Pa2Pb2O7 (space group Cmmm) | a fit to the RPA's screening (on r2SCAN's bands) | range-separation parameter μ 1.36 Å⁻¹
GaB15Se16 (space group Cm) | a fit to the RPA's screening (on r2SCAN's bands) | range-separation parameter μ 1.28 Å⁻¹
ZnMg2O3 (space group P-3m1) | a fit to the RPA's screening (on r2SCAN's bands) | range-separation parameter μ 1.47 Å⁻¹
W3TiRb2O12 (space group R-3m) | a fit to the RPA's screening (on r2SCAN's bands) | range-separation parameter μ 1.27 Å⁻¹
MgBa2Te3 (space group Pnma) | a fit to the RPA's screening (on r2SCAN's bands) | range-separation parameter μ 1.15 Å⁻¹
WY6O12 (space group R-3) | a fit to the RPA's screening (on r2SCAN's bands) | range-separation parameter μ 1.41 Å⁻¹
SbB15Se16 (space group Cm) | a fit to the RPA's screening (on r2SCAN's bands) | range-separation parameter μ 1.27 Å⁻¹